| Crystal | Space group | Functional | Result |
|---|---|---|---|
| Cl5RbTi | Imm2 | r2SCAN+rVV10 | electron density of states mass 20 m_e; effective density of conduction states at 300 K 2.2e+21 per cm³; distance to the next conduction band 0.03 eV; hole mass 3.6 m_e; hole density of states mass 3.9 m_e; effective density of valence states at 300 K 2e+20 per cm³ |
| Ce2CuS4Tl | Cmcm | r²SCAN | electron density of states mass 2.3 m_e; effective density of conduction states at 300 K 8.9e+19 per cm³; distance to the next conduction band of its spin 0.00 eV; hole density of states mass 25 m_e; effective density of valence states at 300 K 3.2e+21 per cm³; distance to the next valence band of its spin 0.00 eV |